DFT results

α-cristobalite SiO2 (P41212, tetragonal) by PBE → structural energy difference relative to the P63/mmc form -8.98 meV per atom